r2SCAN predicts that SiO2 (space group P3121) (α-quartz structure, in biaxial tension in (0001), equal strains in the plane, free along its normal) (remark: past the first instability in r2SCAN) has a d(Si–O) of the most stretched bond at biaxial strain ε = 34% of 1.780 Å, a d(Si–O) of the most stretched bond at biaxial strain ε = 36% of 1.801 Å, a d(Si–O) of the most stretched bond at biaxial strain ε = 38% of 1.821 Å and a d(Si–O) of the most stretched bond at biaxial strain ε = 39% of 1.877 Å.